Simulation summary

When monoclinic SrBi2O4(100)/tetragonal CuInSe2(101) is calculated with r²SCAN+rVV10, the work of separation is 0.362 J/m², the shortest distance across is 2.10 Å and the interface dipole is -1.42 eV.